{"formula": "monoclinic ordered Sn0.5Ge0.5Se2", "sg": "C2/m", "xc": "PBE+D3(BJ)", "V/N [Å³ per atom]": 24}
{"formula": "rhombohedral NaCrSSe", "sg": "R3m", "xc": "PBE", "cell parameter a [angstrom]": 3.681, "lattice parameter c [angstrom]": 20.03}
{"formula": "YSc5GaN7", "sg": "Cm", "xc": "PBEsol", "cell parameter a [angstrom]": 10.55, "b-axis length [angstrom]": 3.179, "lattice parameter c [angstrom]": 9.645, "conventional-cell β [deg]": 96.75}
{"formula": "cubic Ti4CN3", "sg": "Pm-3m", "xc": "r2SCAN+rVV10", "V/N [Å³ per atom]": 10}
{"formula": "zincblende AlAs (110)", "case": "12.2 Å film", "xc": "PBEsol", "remark": "doubtful: it includes the strain energy of another functional's geometry", "surface energy σ [J m-2]": 0.8}
{"formula": "monoclinic BiSb5Te9", "sg": "Cm", "case": "ultrathin sheet, 1 layer", "xc": "rev-vdW-DF2", "conduction-band effective mass [mₑ]": 0.09}
{"formula": "In3GaS4", "case": "sheet", "xc": "PBEsol", "remark": "doubtful", "valence band maximum below the vacuum level [eV]": 6.2}
{"formula": "orthorhombic ordered AuBr0.25Cl0.75", "sg": "Imm2", "xc": "PBEsol", "ΔE_f [eV atom⁻¹]": -0.2}
{"formula": "B2 TiZn", "sg": "Pm-3m", "case": "(110) surface, 6.6 Å film", "xc": "PBEsol", "electron work function [eV]": 4.4}
{"formula": "hexagonal RbSn2AsBr2", "sg": "P-6m2", "case": "neutral tin self-interstitial (Sn_i), 24-atom cell, from the pure elements", "xc": "r2SCAN", "remark": "doubtful", "formation enthalpy [eV]": 0.8}
{"formula": "monoclinic Ga6P2As3Sb", "sg": "Cm", "xc": "r2SCAN", "cell parameter a [angstrom]": 14.89, "b-axis length [angstrom]": 3.999, "lattice parameter c [angstrom]": 9.567, "density ρ [g/cc]": 5.014, "average nearest-neighbor distance ⟨d_NN⟩ [angstrom]": 2.419, "conventional-cell β [deg]": 105.9}
{"formula": "monoclinic Ga3Al5Sb3As5", "sg": "Cm", "xc": "PBE", "ΔE_f [eV atom⁻¹]": -0.3}